Computed values

BaBiPO6 (P312) by PBEsol → G$_{Hill}$ 41.01 GPa, Hill-averaged Young's modulus 108.3 GPa, single-crystal elastic constant C11 206.8 GPa, single-crystal elastic constant C12 110.0 GPa, single-crystal elastic constant C13 51.59 GPa
Ir1 K1 S2 (No. 164) by PET-MAD-S 1.6 (machine-learned potential) → G$_{Hill}$ 34.45 GPa, Hill-averaged Young's modulus 88.57 GPa, single-crystal elastic constant C11 135.1 GPa, single-crystal elastic constant C12 48.29 GPa, single-crystal elastic constant C13 39.94 GPa, single-crystal elastic constant C33 101.0 GPa
Ag1 Au2 Cu2 (No. 12) by PET-OMAD-S (machine-learned potential) → G$_{Hill}$ 31.33 GPa, Hill-averaged Young's modulus 87.75 GPa, highest zone-center phonon frequency of the computed cell 181.7 cm^-1, excess enthalpy over a mechanical mixture of C2/m Au$_3$Cu$_2$ and C2/m Ag$_3$Cu$_2$ -21.48 meV atom⁻¹, Poisson's ratio (Hill) 0.401, longitudinal sound velocity v$_l$ (polycrystalline) 3.653 km/s
NaLiTe (F-43m) by PET-MAD-S 1.6 (machine-learned potential) → G$_{Hill}$ 10.76 GPa, Hill-averaged Young's modulus 27.97 GPa, single-crystal elastic constant C11 40.31 GPa, single-crystal elastic constant C12 14.80 GPa, single-crystal elastic constant C44 9.60 GPa, Poisson's ratio (Hill) 0.300
CaAuAs (P63mc) by PBEsol → G$_{Hill}$ 33.21 GPa, Hill-averaged Young's modulus 84.99 GPa, single-crystal elastic constant C11 161.0 GPa, single-crystal elastic constant C12 87.90 GPa, single-crystal elastic constant C13 28.36 GPa, single-crystal elastic constant C33 62.72 GPa
Sn2PbZnSeTe3 (Amm2) by PET-MAD-S 1.6 (machine-learned potential) → G$_{Hill}$ 12.93 GPa, Hill-averaged Young's modulus 33.26 GPa, highest zone-center phonon frequency of the computed cell 153.6 cm^-1, excess enthalpy over a mechanical mixture of Amm2 Pb$_3$ZnSeTe$_3$ and Amm2 Sn$_3$ZnSeTe$_3$ -2.083 meV atom⁻¹, Poisson's ratio (Hill) 0.286, longitudinal sound velocity v$_l$ (polycrystalline) 2.615 km/s
ZrRu4Al3 (P4/mmm) by MACE-MPA-0 (machine-learned potential) → G$_{Hill}$ 102.6 GPa, Hill-averaged Young's modulus 260.9 GPa, single-crystal elastic constant C11 316.1 GPa, single-crystal elastic constant C12 127.7 GPa, single-crystal elastic constant C13 113.8 GPa, single-crystal elastic constant C33 373.8 GPa
Au1 In3 Ni4 (No. 123) by SevenNet-l3i5 (machine-learned potential) (remark: doubtful: it relaxed to a cell whose proportions differ from the given one's by over 8%) → G$_{Hill}$ 19.76 GPa, Hill-averaged Young's modulus 56.55 GPa, single-crystal elastic constant C11 183.2 GPa, single-crystal elastic constant C12 101.2 GPa, single-crystal elastic constant C13 134.1 GPa, single-crystal elastic constant C33 134.6 GPa
Cd1 S1 Te5 Zn5 (No. 8) by Stillinger-Weber (force field) → G$_{Hill}$ 24.08 GPa, Hill-averaged Young's modulus 63.88 GPa, highest zone-center phonon frequency of the computed cell 404.6 cm^-1, Poisson's ratio (Hill) 0.326, longitudinal sound velocity v$_l$ (polycrystalline) 4.103 km/s, v$_t$ (polycrystal) 2.083 km/s
Br3 Fr1 Mn1 (No. 194) by PBEsol (remark: not the ground state) → G$_{Hill}$ 6.89 GPa, Hill-averaged Young's modulus 17.90 GPa, single-crystal elastic constant C11 25.96 GPa, single-crystal elastic constant C12 9.32 GPa, single-crystal elastic constant C13 5.86 GPa, single-crystal elastic constant C33 40.38 GPa
H5 K2 Sc1 (No. 123) by SevenNet-0 (machine-learned potential) → G$_{Hill}$ 8.42 GPa, Hill-averaged Young's modulus 21.09 GPa, single-crystal elastic constant C11 26.05 GPa, single-crystal elastic constant C12 1.96 GPa, single-crystal elastic constant C13 4.95 GPa, single-crystal elastic constant C33 64.85 GPa
ordered FeSi$_{0.25}$Ge$_{0.75}$ (No. 229) by PBEsol → G$_{Hill}$ 73.37 GPa, Hill-averaged Young's modulus 198.2 GPa, highest zone-center phonon frequency of the computed cell 324.2 cm^-1, excess enthalpy over a mechanical mixture of Pm$\bar{3}$m FeSi and Pm$\bar{3}$m FeGe 27.25 meV atom⁻¹, Poisson's ratio (Hill) 0.351, longitudinal sound velocity v$_l$ (polycrystalline) 6.078 km/s